Simulation summary

Ni (111) surface, 8.0 Å thick film; PBE; density of states within about 0.2 eV of the Fermi level 1.700 states/eV per atom; spin polarisation near the Fermi level -80.05 %; largest spin moment on one atom 0.714 μB
Cu2CdSn (P-6m2), (11-20) surface, 4.2 Å film; PBE; density of states within about 0.2 eV of the Fermi level 0.683 states/eV per atom
monoclinic NbAsP (100) surface (C2/m), 15.8 Å thick film; r2SCAN; density of states within about 0.2 eV of the Fermi level 0.171 states/eV per atom
2H-VS₂, atomically thin sheet, thickness of 2 layers; LDA; density of states within about 0.2 eV of the Fermi level 0.638 states/eV per atom; spin polarisation near the Fermi level -15.41 %; largest spin moment on one atom 0.762 μB
tetragonal PtLaGe (110) surface (I4₁md), 6.0 Å thick film; PBEsol; density of states within about 0.2 eV of the Fermi level 0.695 states/eV per atom
orthorhombic Sn₂Na (Fmmm); LDA; density of states within about 0.2 eV of the Fermi level 0.426 states/eV per atom; mean Fermi velocity 9.255 10⁵ m/s
rock-salt HfC; WC+SOC; density of states within about 0.2 eV of the Fermi level 0.129 states/eV per atom
tetragonal Au₂Ti (110) surface (I4/mmm), 9.7 Å thick film; PBEsol; density of states within about 0.2 eV of the Fermi level 0.746 states/eV per atom; largest spin moment on one atom 0.001 μB
L12 PdFe₃ (Pm-3m); r2SCAN; density of states within about 0.2 eV of the Fermi level 0.972 states/eV per atom; mean Fermi velocity 3.132 10⁵ m/s; spin polarisation near the Fermi level -75.13 %; largest spin moment on one atom 3.038 μB
A7 Sb; PBEsol (remark: doubtful); density of states within about 0.2 eV of the Fermi level 0.066 states/eV per atom
orthorhombic MoP₂ (Cmc2₁); r2SCAN; density of states within about 0.2 eV of the Fermi level 0.160 states/eV per atom
BiNa, film, in (110) orientation,, film thickness ~7 Å, {100}-oriented with respect to the parent cubic axes, Li in place of the outermost Na; WC (remark: doubtful); density of states within about 0.2 eV of the Fermi level 0.927 states/eV per atom
C40 TaSi₂; MS2; density of states within about 0.2 eV of the Fermi level 0.361 states/eV per atom
rock-salt ZrN; LDA; density of states within about 0.2 eV of the Fermi level 0.319 states/eV per atom; mean Fermi velocity 10.59 10⁵ m/s
trigonal TiSTe (P3m1), atomically thin sheet, thickness of 3 layers; LDA; density of states within about 0.2 eV of the Fermi level 0.455 states/eV per atom
orthorhombic NiTiSi₂ (100) surface (Pmn2₁), 3.8 Å thick film; LDA; density of states within about 0.2 eV of the Fermi level 0.591 states/eV per atom
C54 TiGe2 (Fddd), (001) surface, 11.0 Å film; LDA; density of states within about 0.2 eV of the Fermi level 0.775 states/eV per atom
CsCl-type PdMg (110) surface, 9.0 Å thick film; LDA (VWN); density of states within about 0.2 eV of the Fermi level 0.423 states/eV per atom
tetragonal AlCrMo (110) surface (I4mm), 4.3 Å thick film; PBEsol (remark: doubtful); density of states within about 0.2 eV of the Fermi level 1.120 states/eV per atom
Ag (001) surface, 6.2 Å thick film; PBE; density of states within about 0.2 eV of the Fermi level 0.363 states/eV per atom
orthorhombic ordered TaAs₀.₅P₀.₅ (010) surface (Imm2), 6.8 Å thick film; PBEsol; density of states within about 0.2 eV of the Fermi level 0.511 states/eV per atom
HfTaNbC3 (Imm2), (010) surface, 9.0 Å film; WC; density of states within about 0.2 eV of the Fermi level 0.237 states/eV per atom
monoclinic Ti₅WC₆ (100) surface (C2/m), 19.2 Å thick film; PBE; density of states within about 0.2 eV of the Fermi level 0.249 states/eV per atom
orthorhombic Al₂Ga (Immm); revPBE; density of states within about 0.2 eV of the Fermi level 0.400 states/eV per atom
hexagonal Ag₂Ba₂CS (11-20) surface (P-6m2), 8.5 Å thick film; PBEsol; density of states within about 0.2 eV of the Fermi level 0.564 states/eV per atom
monoclinic SnVS₃Se (P2₁/m), atomically thin sheet, thickness of 2 layers; PBE+D3(BJ); density of states within about 0.2 eV of the Fermi level 0.483 states/eV per atom; spin polarisation near the Fermi level 53.83 %; largest spin moment on one atom 0.797 μB
romarchite (SnO); LDA; density of states within about 0.2 eV of the Fermi level 0.059 states/eV per atom
hexagonal ordered Hf₀.₅Zr₀.₅N (11-20) surface (P-6m2), 9.4 Å thick film; PBE; density of states within about 0.2 eV of the Fermi level 0.508 states/eV per atom
Ru, film, in (10-10) orientation,, around 12 angstroms thick, outermost ruthenium swapped out for copper; LDA; density of states within about 0.2 eV of the Fermi level 1.025 states/eV per atom
SnPb2CGe2 (I-4m2), (100) surface, 6.2 Å film; rev-vdW-DF2; density of states within about 0.2 eV of the Fermi level 0.441 states/eV per atom
rhombohedral PbGeCSi (R3m); PBEsol; density of states within about 0.2 eV of the Fermi level 0.098 states/eV per atom
hexagonal PdBi (P6₃/mmc); PBE; density of states within about 0.2 eV of the Fermi level 0.492 states/eV per atom; mean Fermi velocity 8.468 10⁵ m/s